First-principles data

| Formula | Case | Method | Remark | Harmonic frequency [cm^-1] |
|---|---|---|---|---|
| α-cristobalite SiO2(101) with a single-silanol density of 4.9 nm⁻² | band of the O-H stretch of OH bonded to Hf and Si (one mode per cell) at the reacting site before the step Hf-O-H* + InMe3 → Hf-O-InMe2* + CH4 (earlier: HfCl4 binds at O-H and loses Cl as HCl, then H2O replaces the grafted group's Cl with OH, releasing HCl (three times)), 1.6 nm² surface cell | DFT (PBEsol) | such values missed their lab check in r2SCAN+rVV10 | 3541 |